{"compound": "In3AgIr2Y3", "space_group": "P-62m, hexagonal", "system": "at 4 GPa", "method": "HSE", "theoretical band gap [eV]": 0.00}
{"compound": "Sn2CrHf6", "space_group": "P-62m, hexagonal", "system": "+2.4% biaxial strain in the (10-10) plane", "method": "GGA-PBEsol", "theoretical band gap [eV]": 0.00}
{"compound": "Bi2In", "space_group": "P6/mmm, hexagonal", "method": "r²SCAN", "theoretical band gap [eV]": 0.00}
{"compound": "MoSeTe", "space_group": "Pm, monoclinic", "system": "-1.5% biaxial strain in the (001) plane, other dimensions held", "method": "rev-vdW-DF2", "theoretical band gap [eV]": 0.00}
{"compound": "TaNa3Se4", "space_group": "I-42m, tetragonal", "system": "on the lattice of Na3TaS4", "method": "HSE", "theoretical band gap [eV]": 3.18}
{"compound": "Pb4STe3", "space_group": "R3m, rhombohedral", "method": "HSE", "theoretical band gap [eV]": 0.86}
{"compound": "ZrTi2Se2Te4", "space_group": "P3m1, trigonal", "system": "-0.8% biaxial strain in the (0001) plane", "method": "r²SCAN+SOC", "theoretical band gap [eV]": 0.00}
{"compound": "ErCsO2", "space_group": "R-3m, rhombohedral", "method": "HSE", "theoretical band gap [eV]": 3.78}